First-principles data

| Compound | Symmetry | Theory | Calculated band gap [eV] |
|---|---|---|---|
| SrMg2Bi2 | P-3m1 | G0W0 with spin-orbit coupling | 0.83 |
| HgBeTe2 | I-42d | DFT-HSE06 | 1.89 |
| La3Ru | Pnma | DFT-r2SCAN | 0.00 |
| monoclinic GdLi3Br6 | C2 | DFT-HSE06 | 5.05 |